Calculated properties

Compound  Space group  Case  Functional  Remark  Magnetization M [μ_B/atom]
PuRu₂  Fd3̄m  -  DFT-r2SCAN  doubtful  1.12
Pt₅Ni₃  P4/mmm  FM spin arrangement  DFT-r2SCAN  -  0.58
PuIr₂Si₂  P4/nmm  [110] axis strained uniaxially by +2.25%  PBEsol+SOC  not the ground state  0.90
CrPd₂Cu₆  C2/m  -  DFT-PBEsol  -  0.37